Simulation summary

SCAN0 run on zinc(II) sulfate (#62) finished: computed maximum bandgap in the neighbourhood of the Fermi energy = 7.369 eV, computed energy gap between occupied and unoccupied states = 7.369 eV
optB88-vdW run on SrAuAg (Pnma), (110) surface, 6.0 Å film (remark: doubtful) finished: workfunction = 3.16 eV
r2SCAN meta-GGA run on intermetallic Ca2TiIr3 (#194), Mn at the Ti position (Mn_Ti), 1 in 6 finished: electronic DOS in a window of about ±0.4 eV centered on the Fermi energy = 0.650 states/eV per atom, spin polarisation near the Fermi level = -2.40 %, total magnetic moment per cell = 3.665 μ_B, max. atomic spin moment ms = 3.748 μ_B
optPBE-vdW run on hafnium zirconium titanium nitride Hf2ZrTi3N6 (#156), vanadium at the Hf position (site 2 of 2), 1 in 8 (remark: doubtful: the average over energy may be far from the value at the Fermi level itself, and can even change the other way) finished: electronic DOS in a window of about ±0.4 eV centered on the Fermi energy = 0.360 states/eV per atom
r²SCAN+rVV10 run on Ni2LiIO6 (#146), neutral antisite Ni on the I sublattice (Ni_I), 40-atom cell, from the pure elements (remark: doubtful: it includes the strain energy of another functional's geometry) finished: formation energy = 0.95 eV
HSE06 hybrid DFT run on (001)-oriented intermetallic MoIr2 surface (#141), 5.8 Å film (remark: doubtful: it includes the strain energy of another functional's geometry) finished: E_surf = 3.94 J/m2
r²SCAN+rVV10 run on (100)-oriented intermetallic ZrTiCu surface (#129), 4.6 Å film finished: E_surf = 2.31 J/m2
r2SCAN meta-GGA run on scandium gallium oxide Sc3GaO (#63), (110) slab, 12.7 Å film finished: electronic DOS in a window of about ±0.2 eV centered on the Fermi energy = 0.755 states/eV per atom